First-principles data

clean Ru(0001), MoCl5 adsorbed on a full inhibitor layer of (dimethylamino)trimethylsilane (bound by SiMe3(NMe2) → SiC5H14N* + ½ H2; 1.9 per nm²), less one molecule per cell,, lateral cell area: 1.57 nm² / transition-state theory on r²SCAN+rVV10 (remark: not checked against measurements; with estimated vibrations) / molecular desorption activation energy from the local Arrhenius slope at 400 °C 6.06 eV / log10 of the pre-exponential factor for molecular desorption in s⁻¹ at 400 °C 18.6 / lg(k_des/s⁻¹), molecular desorption, T = 250 °C -39.8 / lg(k_des/s⁻¹), molecular desorption, T = 400 °C -26.8 / lg(k_des/s⁻¹), molecular desorption, T = 550 °C -18.5
pair of neutral N and Ca atoms in vacuum, lowest state found, classical two-body scattering using the repulsive portion of V(R), COM collision energy / scalar-relativistic CCSD(T) (remark: not checked against measurements; less sure, as one determinant describes the pair poorly) / momentum-transfer cross section at 100 eV 2.02 Å²
hydroxyl-covered (0001) face of alpha-Al2O3 bearing 15.3 bridged OH groups per square nanometre, O atom (in C12H27HfO3; bonded to C and Hf; accepting an H bond from O; O-C 1.42 Å, O-Hf 2.00 Å; one of 2 alike) of the adsorbed product of the step O-H* + Hf(OtBu)4 → O-Hf(OtBu)3* + tBuOH, adsorbed at an areal density of 0.73/nm² / r²SCAN ΔSCF on r²SCAN+rVV10 geometries (remark: its lab check passed, but had no case like this; the product may have lower forms) / EB(O 1s) (adsorbate-free surface E_vac = 0, calibrated to one experimental line) 534.77 eV / O 1s binding energy shift relative to the substrate peak 0.53 eV / O 1s initial-state shift vs. the substrate line 0.63 eV / O 1s final-state shift vs. the substrate line -0.10 eV
diamond cubic Si in Fd-3m, Se on Si's site next to interstitial O, net spin 0 μB at charge +2 and 1 μB at charge +1 / r2SCAN / mass-weighted structural difference ΔQ = (Σ mi ΔR_i²)^½ between charge states +2 and +1 0.70 amu^½ Å / maximum displacement of any atom between the q = +2 and q = +1 geometries 0.05 Å